Computed values

With BEEF-vdW, we obtain for ordered MoS0.5Te1.5 (space group P-3m1) ((0001) in-plane biaxial strain of -2%) (remark: without LO-TO splitting) a maximum zone-center phonon frequency (no LO-TO splitting) of 396 1/cm.
With optPBE-vdW, we obtain for Au1 In1 Mg1 (space group F-43m) a mean atomic volume of 23 Å³ per atom.
With WC, we obtain for Ba1 Ir1 Zn3 (space group I4mm) (remark: doubtful: it includes the strain energy of another functional's geometry) a formation enthalpy of -0.1 eV/atom.
Calculations on Ge5 Si1 Sn6 (space group Cm) with GFN1-xTB (tight binding) yield a G_VRH of 24.07 GPa, an E_Hill of 64.51 GPa, a maximum zone-centre vibrational frequency of the computational cell of 381.0 1/cm, a mixing enthalpy with respect to Imm2 SnGe and Imm2 SnSi of -33.48 meV per atom, a Poisson's ratio (Hill) of 0.340 and a Vickers hardness HV from an empirical formula of 3.634 GPa.
Calculations on Ba1 O3 (space group Aea2) (at 2.5 GPa) with GGA-PBEsol (remark: without LO-TO splitting) yield a maximum zone-center phonon frequency (no LO-TO splitting) of 926 1/cm.
With MS2, we obtain for Ca2TeH2 (space group I4/mmm) (remark: doubtful: it includes the strain energy of another functional's geometry) a formation enthalpy of -1.1 eV/atom.
Calculations on Mg1 Ni1 Pt2 (space group C2/m) with r²SCAN yield a net spin moment of 0.3 μ_B/atom.
With GGA-PBEsol, we obtain for manganese monoxide (space group R3m) (using the CoO cell parameters) a N(E) within ~0.4 eV of EF of 0.312 states/eV per atom, a maximum zone-centre vibrational frequency of the computational cell of 567.4 1/cm and a largest atomic spin magnetic moment of 3.350 μ_B. Experimentally, unstrained MnO (Fm-3m) has an ordered moment of 5 μB (for Mn, neutron diffraction).
With DD-r2SCANH, we obtain for ordered Mg0.5Cd0.25Zn0.25Se (space group Cm) ((001) in-plane biaxial strain of +1.6%) a computed minimum direct band gap of 3.165 eV.
With r2SCAN+SOC, we obtain for Au2 Ga1 Nb1 (space group Cmmm) a computed VBM–CBM gap of 0.0 eV.
Calculations on ordered Ba0.5Sr0.5Cu2O2 (space group I-4m2) with HSE (remark: doubtful: it includes the strain energy of another functional's geometry) yield a mixing enthalpy with respect to I41/amd BaCu2O2 and I41/amd SrCu2O2 of 8.222 meV per atom.
Calculations on As1 Ga1 P1 Tl1 (space group R3m) with LAK (remark: doubtful: it includes the strain energy of another functional's geometry) yield a formation enthalpy of -0.1 eV/atom.
With GGA-PBEsol, we obtain for Zn3N2 (space group P-3m1) a mean atomic volume of 11 Å³ per atom.
With BLYP, we obtain for Mg1 O1 Sr3 (space group Pm-3m) (remark: without LO-TO splitting) a maximum zone-center phonon frequency (no LO-TO splitting) of 188 1/cm.
Calculations on YAgOSe (space group P4/nmm) with GGA-PBEsol (remark: doubtful) yield an average electronic part of the relative permittivity of 8.320 and a direction-averaged n(0) of 2.884.
Calculations on magnesium metaborate (space group C2/c) with HSE yield a computed VBM–CBM gap of 8.7 eV.
Calculations on Ca1 N1 Ni1 P1 (space group P4/nmm) with r²SCAN yield a mean atomic volume of 13 Å³ per atom.
With rMS-RPBEl, we obtain for Ag1 Al2 Cu1 O4 (space group P-6m2) ((0001) in-plane biaxial strain of -1%) a strain-induced change in total energy of 2.653 meV per atom and an average in-plane stress (tensile positive) of -3.565 GPa.
With PET-MAD-S 1.6 (machine-learned potential), we obtain for Hf1 P2 Sc1 Ti2 (space group I4mm) (remark: without LO-TO splitting) a maximum zone-center phonon frequency (no LO-TO splitting) of 369 1/cm.
With LDA, we obtain for BaPbHf2O6 (space group Imm2) an average electronic part of the relative permittivity of 5.333 and a direction-averaged n(0) of 2.309.
With HSE12s+SOC, we obtain for Ga1 Mo1 Ta1 (space group I4mm) a computed VBM–CBM gap of 0.0 eV.
Calculations on Ga1 Ge1 In1 Te3 (space group Fmm2) with PET-MAD-S 1.6 (machine-learned potential) yield a mean atomic volume of 28 Å³ per atom.
Calculations on Cu2 Ge1 S3 Te1 Zn1 (space group Cm) (+3% shear, axes [001] and [010]) with SevenNet-l3i5+D3(BJ) (machine-learned potential) (remark: without LO-TO splitting) yield a maximum zone-center phonon frequency (no LO-TO splitting) of 338 1/cm.
With r²SCAN, we obtain for As1 La1 O6 Ra2 (space group Fm-3m) (remark: doubtful) a reciprocal of the direction-averaged inverse hole effective mass of 1.989 m_e.
With HSE, we obtain for Mo1 Nb2 Ru1 (space group Pmmm) (remark: doubtful: it includes the strain energy of another functional's geometry) a formation enthalpy of -0.2 eV/atom.
With HSE, we obtain for NbRuCuAl (space group F-43m) (remark: without LO-TO splitting) a maximum zone-center phonon frequency (no LO-TO splitting) of 283 1/cm.
Calculations on blue gold (AuIn2) (uniaxial strain ∥ [111]: +1.6%, transverse dimensions constant) with AM05 yield a computed VBM–CBM gap of 0.0 eV. As measured, unstrained AuIn2 (Fm-3m) has a band gap of 0 eV (a metal, no gap).
With MACE-MPA-0+D3(BJ) (machine-learned potential), we obtain for HfPt2O6 (space group P-31m) a formation enthalpy of -1.6 eV/atom.
With GGA-PBEsol, we obtain for zirconium germanate (space group I41/a) ((001) in-plane biaxial strain of +1.5%) a strain-induced change in total energy of 6.591 meV per atom and an average in-plane stress (tensile positive) of 6.645 GPa.
With r²SCAN, we obtain for Au1 Pd3 Pt8 (space group C2/m) a N(E) within ~0.4 eV of EF of 1.390 states/eV per atom, a G_VRH of 54.92 GPa, an E_Hill of 153.0 GPa, a maximum zone-centre vibrational frequency of the computational cell of 208.9 1/cm, a mixing enthalpy with respect to I4/mmm Pt2Pd and I4/mmm Pt2Au of -2.088 meV per atom and a Poisson's ratio (Hill) of 0.393.
With r²SCAN, we obtain for C5 V3 W2 (space group P-6m2) a computed VBM–CBM gap of 0.0 eV.
With GGA-PBEsol, we obtain for Rh3 Ti5 (space group Im-3m) a formation enthalpy of -0.6 eV/atom.